Simulation summary

Formula; Symmetry; Case; Method; Remark; Result
tetragonal Sr4As2O (001) covered by cubic TiC (100); -; -; r2SCAN+rVV10; this method failed a lab check: work of separation; work of separation W_sep 0.742 J m⁻²
HfSi on Si(111); -; -; r2SCAN; -; γ_int 0.960 J m⁻²
tetragonal Pd4Se (100) covered by rhombohedral Bi (0001); -; -; r2SCAN+rVV10; -; "minimum interfacial distance 2.65 Å; contact potential difference (CPD) -0.655 eV"
tetragonal MoSi2 (001)/hexagonal MoTe2 (0001); -; -; r2SCAN+rVV10 with HSE06 band edges; this method failed a lab check: a barrier's change between two metals on one substrate; "n-type Schottky barrier height 0.305 eV; p-type Schottky barrier height 0.903 eV"
amorphous Ba0.6Zr0.4O1.4/GaN; -; -; r2SCAN with hybrid band edges; "a learned potential made the glass; this method failed a lab check: barrier for electrons"; CBO (Ba0.6Zr0.4O1.4 minus GaN) 1.75 eV
orthorhombic KAs (001) covered by tetragonal MgF2 (100); -; -; r2SCAN+rVV10; -; "work of separation W_sep 0.308 J m⁻²; minimum interfacial distance 2.51 Å; interface dipole 1.26 eV"
ScAgP2Se6 bilayer; -; -; r2SCAN+rVV10; -; "normal interface stiffness (K_nn) 42.2 GPa/nm; interfacial shear stiffness 15.8 GPa/nm; spacing between the closest atomic planes of the two layers 3.22 Å"
cubic LiAlGe (110) covered by cubic TmIn3 (100); -; -; r2SCAN+rVV10; -; "minimum interfacial distance 2.75 Å; interface dipole -0.0267 eV"
tetragonal ZnSiAs2 (101) covered by tetragonal LaOF (100); -; -; r2SCAN+rVV10; -; "work of separation W_sep 0.764 J m⁻²; minimum interfacial distance 1.91 Å; interface dipole -2.06 eV"
amorphous SiO2/HfO2 with an oxide layer of 75% Ta and 25% Nb; -; -; r2SCAN; a learned potential made the glass; "threshold-voltage change (ΔV_TH) -0.196 V; thickness gain 3.34 Å; formation energy E_f per cation (crystalline oxide reference) 0.142 eV"
tetragonal CuGaS2 (103) covered by orthorhombic Al4CO4 (110); -; -; r2SCAN+rVV10; -; "work of separation W_sep 1.06 J m⁻²; minimum interfacial distance 1.89 Å; interface dipole -0.842 eV"
As2 U1 Zn1; P4/nmm; -; r2SCAN; -; volume per atom 20.4 Å3/atom
P213 CoSi(111) on P-3m1 Ti2O(0001), fit 2; -; -; r2SCAN+rVV10; -; "work of separation W_sep 5.04 J m⁻²; minimum interfacial distance 2.44 Å; contact potential difference (CPD) 0.445 eV"
R3m InSe(0001) on P63mc CdS(10-10); -; -; r2SCAN+rVV10; -; "work of separation W_sep 0.331 J m⁻²; minimum interfacial distance 3.01 Å; interface dipole -0.821 eV"
Imm2 Cu2GeTe3(010) on F-43m InP(100), fit 2; -; -; r2SCAN+rVV10; -; "minimum interfacial distance 2.23 Å; interface dipole -0.858 eV"
hexagonal Ti3AlC2 (0001) covered by hexagonal Ti (0001); -; -; r2SCAN+rVV10; -; "work of separation W_sep 4.34 J m⁻²; minimum interfacial distance 3.01 Å; contact potential difference (CPD) -0.359 eV"
Fd-3m ScNi2(110) on Pm-3m SrHg(110); -; -; r2SCAN+rVV10; -; "work of separation W_sep 2.18 J m⁻²; minimum interfacial distance 2.47 Å; contact potential difference (CPD) 1.29 eV"
tetragonal TlInSe2 (100) covered by trigonal BaMg2Sb2 (0001); -; -; r2SCAN+rVV10; -; "work of separation W_sep 0.433 J m⁻²; minimum interfacial distance 2.68 Å; interface dipole -0.684 eV"
R32 Ni3S2(10-11) on I4/mmm Ca4P2O(001); -; -; r2SCAN+rVV10; -; "minimum interfacial distance 2.22 Å; interface dipole 1.48 eV"
rhombohedral RbLaS2 (10-14) covered by orthorhombic Co2Si (101), lattice match 2; -; -; r2SCAN+rVV10; this method failed a lab check: work of separation; work of separation W_sep 1.27 J m⁻²
PbTiO3–SrSnO3 heterointerface on Ba0.5Ca0.5Hf0.5Ti0.5O3(001); -; -; a dielectric-dependent hybrid+SOC; this method failed a lab check: barrier for electrons; conduction-band offset (SrSnO3 minus PbTiO3) 0.349 eV
P63/mmc Ti2InN(0001) on Fddd TiSi2(010), fit 2; -; -; r2SCAN+rVV10; -; "work of separation W_sep 4.02 J m⁻²; minimum interfacial distance 2.50 Å; contact potential difference (CPD) 0.591 eV"
orthorhombic Pt2Ge3 (100)/hexagonal LiO (0001); -; -; r2SCAN+rVV10 with HSE06 band edges; this method failed a lab check: a barrier's change between two metals on one substrate; "n-type Schottky barrier height 3.11 eV; p-type Schottky barrier height 1.25 eV"
orthorhombic MoO3 (100) covered by cubic GaN (110); -; -; r2SCAN+rVV10; -; "work of separation W_sep 0.357 J m⁻²; minimum interfacial distance 2.01 Å; interface dipole -0.757 eV"
cubic RbI (100) grown on cubic RbAu (110), lattice match 2; -; -; r2SCAN+rVV10 with HSE06 band edges; -; "valence-band offset (RbI minus RbAu) -2.78 eV; conduction-band offset (RbI minus RbAu) 1.64 eV"
Al3 Fe1 Mn2; P4/mmm; nonmagnetic calculation; r2SCAN; -; "mass density 5.75 g/cm^3; cohesive energy per atom 3.56 eV atom⁻¹; Fermi-level density of states 1.733 per eV per atom"
tetragonal KAgO (101) covered by hexagonal Pt2Ge (11-21); -; -; r2SCAN+rVV10; this method failed a lab check: work of separation; work of separation W_sep 1.30 J m⁻²
orthorhombic ZnSiN2 (010) covered by orthorhombic SrCaSi (001), lattice match 3; -; -; r2SCAN+rVV10; -; "work of separation W_sep 1.67 J m⁻²; minimum interfacial distance 1.80 Å; interface dipole -1.98 eV"
P-3m1 La2O3(0001) on P21/c La2SiO5(100); -; -; r2SCAN+rVV10 with HSE06 band edges; -; "valence-band offset (La2O3 minus La2SiO5) 0.734 eV; conduction-band offset (La2O3 minus La2SiO5) -0.234 eV"
F-43m SiGe(110) on R-3m CuInO2(11-20), fit 2; -; -; r2SCAN+rVV10; -; "work of separation W_sep 2.15 J m⁻²; minimum interfacial distance 1.67 Å; interface dipole 1.18 eV"
lithium fluorosulfonate (LiSO3F); C2/m; -; r2SCAN+rVV10; -; "shear modulus 10 GPa; Young's modulus E 26 GPa"
Pm-3n V3Ge(110) on P63mc BeO(11-20); -; -; r2SCAN+rVV10 with HSE06 band edges; this method failed a lab check: a barrier's change between two metals on one substrate; "n-type Schottky barrier height 4.63 eV; p-type Schottky barrier height 4.97 eV"